First-principles data

An O atom (neighbours Zn at 1.94 Å (which has 3 O), In at 2.07 Å (6 O), In at 2.10 Å (5 O); 2.61 Å from the defect) at interstitial H (charge -1; as H on metal; nearest metals Zn at 1.8 Å, In at 1.9 Å, Zn at 2.5 Å, Ga at 2.8 Å and In at 3.1 Å) in a-InGaZnO₄ (low density, 5.53 g/cc) was studied in HSE06 ΔSCF on r2SCAN geometries (remark: not checked against measurements; a learned potential made the glass; usually not the lowest form at this charge; without the cell's charged background, about 0.2 eV higher per unit of positive charge), where its oxygen 1s core-level binding energy minus its mean value in the film without defects equals -0.84 eV.